PBEsol on HSE06 geometries predicts that a Ti–F defect pair (Ti_Si–Fᵢ) in 4H-silicon carbide [P6₃mc] (4H polytype, charge 0, spin 1/2, on the quasi-cubic site of Si, about Cs symmetry, nucleus: Ti with 1 F at 1.87 Å, 4 C at 1.99 to 2.20 Å and 3 Si at 2.53 to 2.58 Å, part of the defect and with the most spin) (remark: transition-metal guests' couplings missed their lab check; this charge is never the stable one; much of the isotropic part may be the PAW potential's error; the orbital term is left out, and may be large) has an isotropic ⁴⁷Ti hyperfine coupling a of 16.6 MHz. HSE06 hybrid DFT gives an Os-for-Ti substitution (Os_Ti) in rutile titania [P4₂/mnm] (charge +3, spin 1/2, about D2h symmetry, nucleus: Ti with 6 O at 1.91 to 2.09 Å, 3.64 Å from the atom with the most spin, mean of 4 alike) (remark: hardly checked against measurements for such a metal) an isotropic ⁴⁷Ti hyperfine coupling a of -2.82 MHz and an axial ⁴⁷Ti hyperfine coupling b (A∥ = a + 2b) of -0.40 MHz. PBEsol on HSE06 geometries predicts that a Mg–Ti defect pair (Mg_Hf–Ti_Hf) in monoclinic hafnia [P2₁/c] (charge -1, spin 1/2, about C1 symmetry, nucleus: Ti with 7 O at 1.78 to 2.40 Å, part of the defect, 4.2 Å from the atom with the most spin) (remark: transition-metal guests' couplings missed their lab check; this charge is never the stable one) has an isotropic ⁴⁷Ti hyperfine coupling a of 0.01 MHz and an axial ⁴⁷Ti hyperfine coupling b (A∥ = a + 2b) of -0.03 MHz.